Computed values

formula	case	theory	remark	result
Al diffusion along the Σ17 (410)[001] symmetric tilt grain boundary in fcc Cu	-	RPBE	the same calculation in r2SCAN missed its lab check; may depend on the cell's width	migration barrier of the pair of substitutional Al and a vacancy on Cu sites (along [1-40]) 0.78 eV; migration barrier of the Al interstitial or interstitialcy (along [1-40]) 1.06 eV
Al diffusion along the coincidence interface of Cu(111) with C-terminated 3C-SiC(-1-1-1)	matched at 13:9 surface cells, rotated by 13.9°, SiC strained by -1.4% and -1.4%	PBEsol	the same calculation in r2SCAN missed its lab check; an idealized interface	migration barrier of the pair of substitutional Al and a vacancy on Cu sites (along [-101]) 0.78 eV; migration barrier of the pair of substitutional Al and a vacancy on Cu sites (along [1-21]) 0.78 eV